{"compound": "gas-phase ion-pair formation e⁻ + TiCp(NH2) → Ti(NH2)⁺ + Cp⁻ + e⁻", "method": "ωB97M-V//ωB97X-D3(BJ)", "remark": "not checked against measurements; unsure, as CCSD(T) disagrees", "thermochemical reaction threshold ΔE(0 K) [eV]": 8.76}
{"compound": "the gas-phase dissociative electron attachment e⁻ + SnCl3(NCO) → SnCl2(NCO)⁻ + Cl", "method": "ωB97M-V//ωB97X-D3(BJ)", "remark": "not checked against measurements", "thermochemical reaction threshold ΔE(0 K) [eV]": -0.60}